Calculated properties

Compound & Symmetry & Theory & Result \\
\hline
orthorhombic Sc3YO6 & Pmn2_1 & PBEsol & isotropic shear modulus μ (Hill approximation) 63.37 GPa; E_VRH 166.5 GPa; energy of mixing ΔE_mix (reference states: Sc2O3 and Y2O3, both in space group Pnma) 54.41 meV/atom; isotropic Poisson ratio (VRH) 0.314; speed of sound (longitudinal, polycrystalline) 6.897 km s⁻¹; aggregate shear-wave velocity VS 3.594 km s⁻¹ \\
tetragonal Al3Ni2Mn & P4/mmm & MACE-MPA-0 (machine-learned potential) & isotropic shear modulus μ (Hill approximation) 60.12 GPa; E_VRH 156.3 GPa; stiffness matrix element C11 214.0 GPa; stiffness matrix element C12 101.0 GPa; stiffness matrix element C13 120.6 GPa; stiffness matrix element C33 123.3 GPa \\
Zr3MoRu2Si3 & Amm2 & MACE-MPA-0 (machine-learned potential) & isotropic shear modulus μ (Hill approximation) 92.44 GPa; E_VRH 239.4 GPa; isotropic Poisson ratio (VRH) 0.295; speed of sound (longitudinal, polycrystalline) 6.540 km s⁻¹; aggregate shear-wave velocity VS 3.527 km s⁻¹; Debye temperature (elastic) 462.4 K \\
BaCa2PSb & P4mm & PBEsol & isotropic shear modulus μ (Hill approximation) 11.31 GPa; E_VRH 29.94 GPa; stiffness matrix element C11 61.55 GPa; stiffness matrix element C12 13.31 GPa; stiffness matrix element C13 23.10 GPa; stiffness matrix element C33 27.74 GPa \\
triclinic Nb2MgCa3N6 & P1 & SevenNet-0 (machine-learned potential) & isotropic shear modulus μ (Hill approximation) 39.41 GPa; E_VRH 106.0 GPa; maximum zone-centre vibrational frequency of the computational cell 737.1 cm^-1; energy of mixing ΔE_mix (reference states: Ca2NbN3 and Mg2NbN3, both in space group C2/c) 25.99 meV/atom; isotropic Poisson ratio (VRH) 0.345; speed of sound (longitudinal, polycrystalline) 6.602 km s⁻¹ \\
tetragonal Ga2Ir3Fe & P4/mmm & PET-OMat-S (machine-learned potential) & isotropic shear modulus μ (Hill approximation) 74.61 GPa; E_VRH 201.5 GPa; stiffness matrix element C11 296.3 GPa; stiffness matrix element C12 179.3 GPa; stiffness matrix element C13 193.5 GPa; stiffness matrix element C33 300.2 GPa \\
cubic TiMg6O8 & Fm-3m & MACE-MPA-0+D3(BJ) (machine-learned potential) & isotropic shear modulus μ (Hill approximation) 102.4 GPa; E_VRH 250.7 GPa; stiffness matrix element C11 262.9 GPa; stiffness matrix element C12 95.41 GPa; stiffness matrix element C44 117.2 GPa; isotropic Poisson ratio (VRH) 0.224 \\
rhombohedral Al2PtBa & R3m & SevenNet-0 (machine-learned potential) & isotropic shear modulus μ (Hill approximation) 24.03 GPa; E_VRH 63.59 GPa; stiffness matrix element C11 131.0 GPa; stiffness matrix element C12 62.60 GPa; stiffness matrix element C13 31.15 GPa; stiffness matrix element C33 69.15 GPa \\